Within DFT-HSE06, Rh<sub>3</sub>W (space group No. 221) is found to have a longitudinal acoustic velocity (polycrystalline average) of 6.146 km/s, a shear sound speed (polycrystalline) of 3.423 km/s and a Debye temperature from elastic wave velocities of 472.4 K.
Within DFT-HSE06, Pb2CdSnTe4 (space group R3m) is found to have a calculated E<sub>g</sub> (direct) of 0.960 eV.
Within SCAN+rVV10, MoVSi<sub>3</sub>C<sub>5</sub> (space group No. 156) is found to have a density of states N(E) averaged over approximately E<sub>F</sub> ± 0.2 eV of 0.270 states/eV per atom.
Within LAK, InAgSe<sub>2</sub> (space group No. 84) is found to have a hole conductivity effective mass (directional harmonic mean) of 1.080 mₑ.